With r2SCAN, we obtain for GdGeSbO6 [P312] an effective density of states for holes at T = 300 K of 9.7e+20 cm⁻³, a splitting between the top valence band and the next same-spin band of 0.00 eV and an energy separation between the spin-up and spin-down valence-band maxima of 0.02 eV.
Calculations on Tl3HgNp3S8 [P-1] with r²SCAN+rVV10 yield an effective density of states for holes at T = 300 K of 1e+20 cm⁻³, a splitting between the top valence band and the next same-spin band of 0.19 eV and an energy separation between the spin-up and spin-down valence-band maxima of 0.94 eV.
Calculations on Br6 Cr1 Rb3 [R-3c] with r²SCAN+U+rVV10 yield an effective density of states for holes at T = 300 K of 4.1e+20 cm⁻³, a splitting between the top valence band and the next same-spin band of 0.00 eV and an energy separation between the spin-up and spin-down valence-band maxima of 0.00 eV.
Calculations on Ba1 F6 W1 [C2/m] with r²SCAN+U yield an effective density of states for holes at T = 300 K of 2.2e+21 cm⁻³ and a splitting between the top valence band and the next same-spin band of 0.00 eV.
Calculations on Cr2FeAl [F-43m] with r2SCAN yield an effective density of states for holes at T = 300 K of 5.7e+20 cm⁻³, a splitting between the top valence band and the next same-spin band of 0.22 eV and an energy separation between the spin-up and spin-down valence-band maxima of 0.12 eV.
With r²SCAN+U, we obtain for La3Mo2O10 [P1] an effective density of states for holes at T = 300 K of 6.7e+20 cm⁻³, a splitting between the top valence band and the next same-spin band of 1.81 eV and an energy separation between the spin-up and spin-down valence-band maxima of 1.89 eV.
Calculations on C7H6CuMo2N4O7 [P-1] with r²SCAN+rVV10 yield an effective density of states for holes at T = 300 K of 1.6e+21 cm⁻³ and a splitting between the top valence band and the next same-spin band of 0.26 eV.
With r2SCAN, we obtain for Ca2 Np1 O6 Y1 [R3] an effective density of states for holes at T = 300 K of 1.5e+21 cm⁻³, a splitting between the top valence band and the next same-spin band of 0.47 eV and an energy separation between the spin-up and spin-down valence-band maxima of 1.95 eV.
Calculations on Br6 Na1 Np1 Tl1 [P-31c] with r²SCAN+rVV10 yield an effective density of states for holes at T = 300 K of 2.8e+19 cm⁻³, a splitting between the top valence band and the next same-spin band of 0.00 eV and an energy separation between the spin-up and spin-down valence-band maxima of 0.06 eV.
Calculations on Co2 F3 O1 [Imma] with r²SCAN+U yield an effective density of states for holes at T = 300 K of 7.8e+20 cm⁻³, a splitting between the top valence band and the next same-spin band of 0.03 eV and an energy separation between the spin-up and spin-down valence-band maxima of 0.03 eV.
Calculations on Cs₂KCmCl₆ [Fm-3m] with r²SCAN+rVV10 yield an effective density of states for holes at T = 300 K of 3.2e+20 cm⁻³, a splitting between the top valence band and the next same-spin band of 0.00 eV and an energy separation between the spin-up and spin-down valence-band maxima of 0.66 eV.
With r²SCAN+U, we obtain for Cr1 F5 Na1 O1 Rb2 [Fmm2] an effective density of states for holes at T = 300 K of 4.2e+20 cm⁻³, a splitting between the top valence band and the next same-spin band of 1.33 eV and an energy separation between the spin-up and spin-down valence-band maxima of 1.76 eV.